Simulation summary

Formula & Symmetry & Method & Remark & Result \\
\hline
α-nickel molybdate & - & r²SCAN & doubtful & harmonic mean of the directional hole effective masses 2.755 m₀ \\
Br1 P1 Po1 & P3m1 & PET-MAD-S 1.6+D3(BJ) (machine-learned potential) & without LO-TO splitting & highest phonon wavenumber at q = 0 (without LO–TO splitting) 304 cm^-1 \\